First-principles data

Crystal	System	Functional	Remark	Zr 3d5/2 XPS peak position on a binding-energy scale zeroed at the adsorbate-free surface's vacuum level and calibrated with one measured line [eV]
clean monoclinic ZrO2(-111) surface	surface Zr atom (bonded to 6 O, and to O of the adsorbate; 1.0 Å below the adsorbate-free surface's top heavy atom; one of 2 alike) beside intact adsorbed acetylacetone (enol), adsorption density 0.75 nm⁻²	HSE06 ΔSCF on r2SCAN+rVV10 geometries	its lab check passed, but had no case like this; its calibration, in a metal, may not carry over; at best metastable, as a reacted form is lower; less sure for a transition metal in a compound	186.83
amorphous SiO2 with 4.1 Si-CH3 per nm²	Zr atom (in a molecule with no bond to the surface; bonded to 3 N and 5 C) of intact adsorbed ZrCp(NMe2)3, coverage 0.69 per nm²	PBEsol ΔSCF on r2SCAN+rVV10 geometries	its lab check passed, but had no case like this; one small patch, and a learned potential made the glass; its calibration, in a metal, may not carry over; less sure for a transition metal in a compound	184.46